Computed values

Calculations on perovskite SrTiO3:Ca,Zr (2 Ca_Sr + 2 Zr_Ti per 8 f.u.) (single quasirandom atomic arrangement, relaxed to σ_ij = 0) with PBEsol (remark: not checked against measurements; the perovskite cell's tilts and polarity may come from its cation order) yield an energy relative to 0.75 perovskite SrTiO3 + 0.25 perovskite CaZrO3 of 101.7 meV per formula unit.